{"compound": "hexagonal IrZn15", "space_group": "P-6m2", "method": "r2SCAN", "volume-normalized absorption cross section of a small nanosphere in water (400–700 nm) [μm²/μm³]": 9.1, "volume-normalized absorption cross section of a small nanosphere in water (700–1350 nm) [μm²/μm³]": 3.7}